Simulation summary

| Compound | Case | Theory | Remark | E_rem, lowest value among the sites found, any ligands sourced from the surface [eV] |
|---|---|---|---|---|
| bare 2×1-reconstructed diamond(100), dimers symmetric, following chlorine adsorption to 4.0 × 10¹⁴ cm⁻² | removal of one surface atom as CCl4(g), simulation cell with a 1.01 nm² cross-section parallel to the surface | HSE06//r²SCAN+rVV10 | not checked against measurements; an upper bound; r2SCAN+rVV10's magnetism here may be an artefact | 9.93 |
| initially bare Ge(100), with buckled dimers (p(2×2)), after adsorbing 7.8 Cl per nm² | removal of one surface atom as GeCl3(g), 1.28 nm² cell | HSE06//r²SCAN+rVV10 | not checked against measurements; a rebuilt layer, which a real surface needn't reach; an upper bound | 2.15 |
| 4H-SiC(000-1) terminated by one H per top-layer C atom, after adsorption of 6.1 O nm⁻² | removal of one surface atom as CO2(g), simulation cell with a 0.98 nm² cross-section parallel to the surface | r²SCAN+rVV10 | not checked against measurements; a rebuilt layer, which a real surface needn't reach; an upper bound; on the hexagonally stacked one of this polytype's two terraces; this coverage is unstable against its neighbours, or a lower structure was missed | -0.20 |
| surface-hydroxylated (111)-oriented MgO with 13.1 OH/nm² in bridging positions, modified by adsorption of 6.6 HCl/nm² | removal of one surface atom as H2O(g), simulation cell with a 0.92 nm² cross-section parallel to the surface | r²SCAN+rVV10 | not checked against measurements; a rebuilt layer, which a real surface needn't reach; an upper bound | 1.48 |
| initially bare Ru(10-10), after adsorbing 6.5 F per nm² | removal of one surface atom as RuF5(g), 0.92 nm² cell | RPBE//r²SCAN+rVV10 | not checked against measurements; an upper bound; its electronic state is in doubt; r2SCAN+rVV10's magnetism here may be an artefact | 6.08 |
| fluorinated TiO2 anatase (001) carrying 4.7 atop F per square nanometre, after each of 2.3 O per square nanometre was replaced by 2 F | removal of one surface atom as TiF4(g), simulation cell with a 1.28 nm² cross-section parallel to the surface | rev-vdW-DF2//r²SCAN+rVV10 | not checked against measurements; a rebuilt layer, which a real surface needn't reach; an upper bound | 4.11 |
| rearranged form of fluorinated monoclinic HfO2(-111), with F, after adsorbing 1.5 HF per nm² | removal of one surface atom as HfF4(g), 1.31 nm² cell | RPBE//r²SCAN+rVV10 | not checked against measurements; a rebuilt layer, which a real surface needn't reach; an upper bound | 1.24 |
| initially bare Cu(100), after adsorbing 15.8 F per nm² | removal of one surface atom as Cu(g), 1.01 nm² cell | rev-vdW-DF2//r²SCAN+rVV10 | not checked against measurements; a rebuilt layer, which a real surface needn't reach; an upper bound | 3.49 |